Calculated properties

- bare Ru(0001), reaction Ru(EtCp)2 → C14H17Ru* + H* (by C-H scission; Ru(EtCp)2 = bis(ethylcyclopentadienyl)ruthenium) at a full inhibitor layer of butylamine (bound by BuNH2 → C4H10N* + ½ H2; 2.5 per nm²), 1.57 nm² cell: r²SCAN+rVV10 (remark: not checked against measurements; an unconfirmed saddle) ΔE‡ relative to the separated reactants 0.18 eV, reaction barrier from the adsorbed state 1.09 eV, shift of the transition-state energy by the inhibitor, inhibited less uninhibited surface, each at its best site 2.47 eV
- [In(NH2OH)(H2O)5]³⁺(aq) + NH2OH(aq) ⇌ [In(NH2OH)2(H2O)4]³⁺(aq) + H2O, ligand, in any protonation state: hydroxylamine: ωB97M-V/SMD//B3LYP-D4 with 12 explicit outer waters (remark: this method missed its lab check; the method's mean absolute error on like measurements is 1.8 log units) lg K for complex formation at 25 °C 1.1, ΔG° of reaction at 25 °C -6.2 kJ/mol